First-principles data

NpCuPO (space group P4/nmm)
functional: PBEsol+SOC
magnetic moment: 0.67 μB per atom